DFT results

Ru₄LaP₁₂ (Im3̄) (r2SCAN lattice parameters and atomic positions) was studied in LAK + Boltzmann transport with a constant mean free path (remark: the same calculation in r2SCAN missed its lab check), where its apparent carrier density from the size of the mean Hall coefficient at 295 K equals 42.8 ×10²² cm⁻³ and its Hall mobility at 295 K per nm of mean free path equals 0.0278 cm²/(V s).
Within PBEsol + Boltzmann transport with a constant mean free path, CoTa₂ (I4/mcm) (r2SCAN lattice parameters and atomic positions) (remark: the same calculation in r2SCAN missed its lab check) is found to have an apparent carrier density from the size of the mean Hall coefficient at 295 K of 10.8 ×10²² cm⁻³ and a Hall mobility at 295 K per nm of mean free path of 0.467 cm²/(V s).
Within PBEsol + Boltzmann transport with a constant mean free path, GaSc₃C (Pm3̄m) (r2SCAN lattice parameters and atomic positions) (remark: the same calculation in r2SCAN missed its lab check; its Fermi surface is small, so slight doping could change this greatly) is found to have an apparent carrier density from the size of the mean Hall coefficient at 295 K of 0.0513 ×10²² cm⁻³ and a Hall mobility at 295 K per nm of mean free path of 4.56 cm²/(V s).
Within HSE06 + Boltzmann transport with a constant mean free path, low-temperature triclinic IrTe₂ (r2SCAN-relaxed structure, a < b < c) (remark: the same calculation in r2SCAN missed its lab check; without dispersion, so weakly bound layers or chains may lie too far apart; the mean Hall coefficient's sign depends on the scattering that is assumed; so anisotropic that a polycrystal's value can lie far from the mean) is found to have an apparent carrier density from the size of the mean Hall coefficient at 295 K of 1.77 ×10²² cm⁻³ and a Hall mobility at 295 K per nm of mean free path of 1.21 cm²/(V s).
Within r2SCAN + Boltzmann transport with a constant mean free path, D022-TiGa3 (I4/mmm) (r2SCAN structure) (remark: this method missed its lab check) is found to have an apparent carrier density from the size of the mean Hall coefficient at 295 K of 2.82 ×10²² cm⁻³ and a Hall mobility at 295 K per nm of mean free path of 1.55 cm²/(V s).
TiAs₂ (Pnnm) (structure optimized with r2SCAN, axes chosen so that b > a > c) was studied in r2SCAN + Boltzmann transport with a constant mean free path (remark: this method missed its lab check; so anisotropic that a polycrystal's value can lie far from the mean), where its apparent carrier density from the size of the mean Hall coefficient at 295 K equals 0.387 ×10²² cm⁻³ and its Hall mobility at 295 K per nm of mean free path equals 2.64 cm²/(V s).
Within HSE06 + Boltzmann transport with a constant mean free path, Ta2V3Si (P63/mmc) (r2SCAN structure) (remark: the same calculation in r2SCAN missed its lab check) is found to have an apparent carrier density from the size of the mean Hall coefficient at 295 K of 4.68 ×10²² cm⁻³ and a Hall mobility at 295 K per nm of mean free path of 0.960 cm²/(V s).
In₂CuCa (Cmcm) (crystal structure from r2SCAN, cell edges a, c, b in order of increasing length) was studied in r2SCAN + Boltzmann transport with a constant mean free path (remark: this method missed its lab check), where its apparent carrier density from the size of the mean Hall coefficient at 295 K equals 7.01 ×10²² cm⁻³ and its Hall mobility at 295 K per nm of mean free path equals 0.457 cm²/(V s).
Au₂Ca (Imma) (r2SCAN-relaxed structure, a < b < c) was studied in r2SCAN + Boltzmann transport with a constant mean free path (remark: this method missed its lab check), where its apparent carrier density from the size of the mean Hall coefficient at 295 K equals 1.63 ×10²² cm⁻³ and its Hall mobility at 295 K per nm of mean free path equals 2.43 cm²/(V s).
Within LAK + Boltzmann transport with a constant mean free path, NiNb₄Si (P4/mcc) (r2SCAN lattice parameters and atomic positions) (remark: the same calculation in r2SCAN missed its lab check; so anisotropic that a polycrystal's value can lie far from the mean) is found to have an apparent carrier density from the size of the mean Hall coefficient at 295 K of 1.93 ×10²² cm⁻³ and a Hall mobility at 295 K per nm of mean free path of 1.89 cm²/(V s).
ZrP (Fm-3m) (r2SCAN structure) was studied in r2SCAN + Boltzmann transport with a constant mean free path (remark: this method missed its lab check), where its apparent carrier density from the size of the mean Hall coefficient at 295 K equals 3.38 ×10²² cm⁻³ and its Hall mobility at 295 K per nm of mean free path equals 1.95 cm²/(V s).
Within PBEsol + Boltzmann transport with a constant mean free path, Ir₂CaGe₂ (I4/mmm) (r2SCAN lattice parameters and atomic positions) (remark: the same calculation in r2SCAN missed its lab check) is found to have an apparent carrier density from the size of the mean Hall coefficient at 295 K of 13.5 ×10²² cm⁻³ and a Hall mobility at 295 K per nm of mean free path of 0.244 cm²/(V s).
Within LAK + Boltzmann transport with a constant mean free path, Sn₂Rh (I4/mcm) (r2SCAN lattice parameters and atomic positions) (remark: the same calculation in r2SCAN missed its lab check) is found to have an apparent carrier density from the size of the mean Hall coefficient at 295 K of 4.58 ×10²² cm⁻³ and a Hall mobility at 295 K per nm of mean free path of 0.915 cm²/(V s).
Within PBEsol + Boltzmann transport with a constant mean free path, TaInS₂ (P6₃/mmc) (r2SCAN lattice parameters and atomic positions) (remark: the same calculation in r2SCAN missed its lab check; without dispersion, so weakly bound layers or chains may lie too far apart; so anisotropic that a polycrystal's value can lie far from the mean) is found to have an apparent carrier density from the size of the mean Hall coefficient at 295 K of 3.95 ×10²² cm⁻³ and a Hall mobility at 295 K per nm of mean free path of 0.692 cm²/(V s).
Ni₁₆La₇ (I4̄2m) (r2SCAN lattice parameters and atomic positions) was studied in HSE06 + Boltzmann transport with a constant mean free path (remark: the same calculation in r2SCAN missed its lab check), where its apparent carrier density from the size of the mean Hall coefficient at 295 K equals 0.582 ×10²² cm⁻³ and its Hall mobility at 295 K per nm of mean free path equals 3.26 cm²/(V s).
Within LAK + Boltzmann transport with a constant mean free path, RuTaB (Pmma) (r2SCAN-optimized geometry with lattice parameters b < c < a) (remark: the same calculation in r2SCAN missed its lab check; so anisotropic that a polycrystal's value can lie far from the mean) is found to have an apparent carrier density from the size of the mean Hall coefficient at 295 K of 1.88 ×10²² cm⁻³ and a Hall mobility at 295 K per nm of mean free path of 2.38 cm²/(V s).
Within r2SCAN + Boltzmann transport with a constant mean free path, Sn₃Lu₅ (P6₃/mcm) (r2SCAN lattice parameters and atomic positions) (remark: this method missed its lab check; may not be converged) is found to have an apparent carrier density from the size of the mean Hall coefficient at 295 K of 0.772 ×10²² cm⁻³ and a Hall mobility at 295 K per nm of mean free path of 2.10 cm²/(V s).
LiLuSn (P63mc) (r2SCAN structure) was studied in r2SCAN + Boltzmann transport with a constant mean free path (remark: this method missed its lab check; the bands' parts of the mean Hall coefficient nearly cancel, so unequal scattering could change even its sign), where its apparent carrier density from the size of the mean Hall coefficient at 295 K equals 9.73 ×10²² cm⁻³ and its Hall mobility at 295 K per nm of mean free path equals 0.121 cm²/(V s).
TaB (Cmcm) (structure optimized with r2SCAN, axes chosen so that b > a > c) was studied in LAK + Boltzmann transport with a constant mean free path (remark: the same calculation in r2SCAN missed its lab check), where its apparent carrier density from the size of the mean Hall coefficient at 295 K equals 0.966 ×10²² cm⁻³ and its Hall mobility at 295 K per nm of mean free path equals 4.39 cm²/(V s).
alpha-Ta₃Ge (r2SCAN lattice parameters and atomic positions) was studied in r2SCAN with spin–orbit coupling + Boltzmann transport with a constant mean free path (remark: the same calculation in r2SCAN missed its lab check), where its apparent carrier density from the size of the mean Hall coefficient at 295 K equals 0.815 ×10²² cm⁻³ and its Hall mobility at 295 K per nm of mean free path equals 1.78 cm²/(V s).
Within HSE06 + Boltzmann transport with a constant mean free path, Pd₄Zr₃ (R3̄) (r2SCAN lattice parameters and atomic positions) (remark: the same calculation in r2SCAN missed its lab check) is found to have an apparent carrier density from the size of the mean Hall coefficient at 295 K of 1.48 ×10²² cm⁻³ and a Hall mobility at 295 K per nm of mean free path of 1.95 cm²/(V s).
InCa₂N (Cmcm) (crystal structure from r2SCAN, cell edges a, c, b in order of increasing length) was studied in PBEsol + Boltzmann transport with a constant mean free path (remark: the same calculation in r2SCAN missed its lab check; so anisotropic that a polycrystal's value can lie far from the mean; numerically unsure, as it hardly conducts in one direction), where its apparent carrier density from the size of the mean Hall coefficient at 295 K equals 0.728 ×10²² cm⁻³.
Within PBEsol + Boltzmann transport with a constant mean free path, Sn₂La (Cmmm) (crystal structure from r2SCAN, cell edges a, c, b in order of increasing length) (remark: the same calculation in r2SCAN missed its lab check) is found to have an apparent carrier density from the size of the mean Hall coefficient at 295 K of 3.12 ×10²² cm⁻³ and a Hall mobility at 295 K per nm of mean free path of 1.06 cm²/(V s).
Within PBEsol + Boltzmann transport with a constant mean free path, Ga₂Nb₃ (P4/mbm) (r2SCAN lattice parameters and atomic positions) (remark: the same calculation in r2SCAN missed its lab check; so anisotropic that a polycrystal's value can lie far from the mean) is found to have an apparent carrier density from the size of the mean Hall coefficient at 295 K of 2.28 ×10²² cm⁻³ and a Hall mobility at 295 K per nm of mean free path of 1.56 cm²/(V s).
Sc3MgRu2 (P4/mmm) (r2SCAN structure) was studied in r2SCAN with spin–orbit coupling + Boltzmann transport with a constant mean free path (remark: the same calculation in r2SCAN missed its lab check), where its apparent carrier density from the size of the mean Hall coefficient at 295 K equals 2.10 ×10²² cm⁻³ and its Hall mobility at 295 K per nm of mean free path equals 2.39 cm²/(V s).
Li2In (Cmcm) (r2SCAN structure, axes c < a < b) was studied in r2SCAN + Boltzmann transport with a constant mean free path (remark: this method missed its lab check), where its apparent carrier density from the size of the mean Hall coefficient at 295 K equals 2.42 ×10²² cm⁻³ and its Hall mobility at 295 K per nm of mean free path equals 1.63 cm²/(V s).
Within r2SCAN + Boltzmann transport with a constant mean free path, Ga₂Mg (Pbam) (structure optimized with r2SCAN, axes chosen so that b > a > c) (remark: this method missed its lab check; so anisotropic that a polycrystal's value can lie far from the mean) is found to have an apparent carrier density from the size of the mean Hall coefficient at 295 K of 2.07 ×10²² cm⁻³ and a Hall mobility at 295 K per nm of mean free path of 1.67 cm²/(V s).
Within HSE06 + Boltzmann transport with a constant mean free path, NiLu (Pnma) (r2SCAN-optimized geometry with lattice parameters b < c < a) (remark: the same calculation in r2SCAN missed its lab check; so anisotropic that a polycrystal's value can lie far from the mean) is found to have an apparent carrier density from the size of the mean Hall coefficient at 295 K of 12.0 ×10²² cm⁻³ and a Hall mobility at 295 K per nm of mean free path of 0.384 cm²/(V s).
Within r2SCAN + Boltzmann transport with a constant mean free path, Al₉Ir₂ (P2₁/c) (r2SCAN-relaxed structure, a < b < c) (remark: this method missed its lab check) is found to have an apparent carrier density from the size of the mean Hall coefficient at 295 K of 2.48 ×10²² cm⁻³ and a Hall mobility at 295 K per nm of mean free path of 0.847 cm²/(V s).
LaRuSi2 (P21/m) (r2SCAN structure, axes b < a < c) was studied in PBEsol + Boltzmann transport with a constant mean free path (remark: the same calculation in r2SCAN missed its lab check), where its apparent carrier density from the size of the mean Hall coefficient at 295 K equals 3.66 ×10²² cm⁻³ and its Hall mobility at 295 K per nm of mean free path equals 0.836 cm²/(V s).
Within HSE06 + Boltzmann transport with a constant mean free path, Sn₂Au₇Cs₄ (R3̄m) (r2SCAN lattice parameters and atomic positions) (remark: the same calculation in r2SCAN missed its lab check) is found to have an apparent carrier density from the size of the mean Hall coefficient at 295 K of 0.486 ×10²² cm⁻³ and a Hall mobility at 295 K per nm of mean free path of 2.44 cm²/(V s).
Within r2SCAN with spin–orbit coupling + Boltzmann transport with a constant mean free path, Nb₇BaO₉ (P4/mmm) (r2SCAN lattice parameters and atomic positions) (remark: the same calculation in r2SCAN missed its lab check; so anisotropic that a polycrystal's value can lie far from the mean) is found to have an apparent carrier density from the size of the mean Hall coefficient at 295 K of 6.40 ×10²² cm⁻³ and a Hall mobility at 295 K per nm of mean free path of 0.356 cm²/(V s).